Calculated properties

At the optB88-vdW level, Al1 Co1 F6 in R3̄ (in the unit cell of IrAlF₆) shows a density of states within about 0.2 eV of the Fermi energy of 0.850 states/eV per atom, a spin polarization P close to the Fermi level of -100 % and a largest on-site spin moment of 3.116 μB. At the r²SCAN level, Pb4 S3 Se2 Sn1 in I4/mmm ((110)-plane biaxial strain: +1.2%) shows a volume per atom of 28.0 Å^3/atom.